Calculated properties

Crystal; Symmetry; Case; Functional; Result
orthorhombic Cs2GeClBr3; Immm; (001) plane strained biaxially by -2%; GGA-PBEsol; "hole mass (harmonic mean over directions) 0.130 m_e; energy relative to the unstrained cell 4.852 meV/atom; mean in-plane stress, positive in tension -1.096 GPa"
tetragonal NbW2O6; P42/mnm; -; GGA-PBEsol; density of states within about 0.4 eV of the Fermi level 0.424 states/eV per atom